Calculated properties

Within transition-state theory on ωB97M-V//r2SCAN+rVV10, the reaction [C2H5O]* + Mo(NtBu)2(NMe2)2 → NMe2* + [C2H5O]Mo(NtBu)2(NMe2) (Mo(NtBu)2(NMe2)2 = bis(tert-butylimido)bis(dimethylamido)molybdenum) at a full inhibitor layer of ethanol (bound by EtOH + OH* → C2H5O* + H2O; 5.4 per nm²), less one molecule per cell, on a-Al2O3 with an OH site density of 7.2 sites/nm² (cell footprint 1.11 nm², gas pressure set to 10 Pa) (remark: not checked against measurements; from a constrained structure, not a true saddle; one patch of a glass that a learned potential made; the constraint may raise the top; the slab has a lower form; with estimated vibrations) is found to have a log10 of the reaction probability per collision (250 °C) of -16.4. Within transition-state theory on rev-vdW-DF2//r2SCAN+rVV10, the reaction [C4H9S]* + AlHMe2 → Me* + [C4H9S]AlHMe (AlHMe2 = hydridodimethylaluminium) at a full inhibitor layer of butanethiol (bound by BuSH → C4H9S* + ½ H2; 5.6 per nm²) on clean TiN (100) facet (cell footprint 1.78 nm², gas pressure set to 10 Pa) (remark: not checked against measurements; from a constrained structure, not a true saddle; other bonds change too; the reference layer relaxed to a lower form; the top may be a constrained point on the way into the layer; with estimated vibrations) is found to have a log10 of the reaction probability per collision (250 °C) of -14.6.